First-principles data

When Ti4Ta3VMn2 (space group Amm2) is calculated with DFT-PBEsol (remark: doubtful: the cell and its end members may not have kept one structure), the ΔH_mix relative to Ti2V2Mn (I4/mmm) and Ti2Ta2Mn (I4/mmm) is 31.02 meV per atom.